Simulation summary

According to ωB97M-V/C-PCM//B3LYP-D4, the acid hydrolysis of the Si–Cl bond in Si(SiH3)3–Cl (a cluster model of halogen-etched silicon) by H3O⁺ in aqueous solution (plus 4 explicit H2O, etchant conc. 1 M, proceeding associatively) (remark: this method missed its lab check; in ωB97M-V/SMD it lies below a neighboring minimum, so is no barrier from that side; probably too high, as the hydronium must stay beside the bond) has a Gibbs energy of the first transition state relative to the separated reactants (Si-O forms, 25 °C) of 48.1 kJ/mol.
According to DLPNO-CCSD(T)/CBS//B3LYP-D4 plus ωB97M-V/SMD solvation, aqueous Si-Si bond oxidation by H2O2 with added HCl in the SiF3-SiH3 cluster used to model silicon (3 additional explicit water molecules, 1 M preassociated etchant, stepwise oxidation) (remark: this method missed its lab check; in ωB97M-V/SMD it lies below a neighboring minimum, so is no barrier from that side) has a Gibbs energy of the first transition state relative to the separated reactants (Si-O forms and H transfer, 25 °C) of 52.7 kJ/mol.
According to DLPNO-CCSD(T)/CBS//B3LYP-D4 plus ωB97M-V/SMD solvation, the BF2-OSi(OH)3 + F⁻ reaction in water (B-O cleavage, borosilicate glass cluster model) (plus 3 explicit H2O, etchant conc. 1 M, proceeding associatively) (remark: this method missed its lab check; no saddle was found, so a constrained structure stands in for it) has a Gibbs energy of the first transition state relative to the separated reactants (B-O forms and H transfer, 25 °C) of 13.4 kJ/mol.
According to PBE0-D3(BJ)/SMD//B3LYP-D4, OH⁻-mediated Ge–Si bond scission in the SiGe model cluster GeH2(SiH3)-SiH3 in water (without additional explicit water molecules, etchant 1 mol L⁻¹, direct path (no adduct)) (remark: this method missed its lab check; no saddle was found, so a constrained structure stands in for it; with so few waters the separated reactants lie too high, so the etchant seems too reactive) has a Gibbs energy of the first transition state relative to the separated reactants (Ge-O forms and Ge-Si breaks, 25 °C) of 71.9 kJ/mol.